Calculated properties

short-circuited Ir(111)/Hf0.5Zr0.5O2(111)/Ir(111) capacitor with the film in the ferroelectric Pca2_1 phase, 6 cation planes thick, ordered alloy, fcc Ir strained to fit the film, abrupt single-domain model, polarization counted from cubic fluorite, with 1/2 O added for each outermost cation at its top interface / TASK on r²SCAN+rVV10 geometries (remark: not checked against measurements) / interface-averaged electron Schottky barrier in the up-polarized state minus that in the down-polarized state -0.21 eV